Task: estimate the r²SCAN+rVV10//rev-vdW-DF2 result for CH3CCC(CH3)O(ads) on Mo(110) (remark: the same calculation in rev-vdW-DF2 missed its lab check on binding energies).
Answer: harmonic free energy of adsorption at 10 Pa (200 °C) -3.84 eV, harmonic free energy of adsorption at 10 Pa (300 °C) -3.52 eV and harmonic free energy of adsorption at 10 Pa (400 °C) -3.19 eV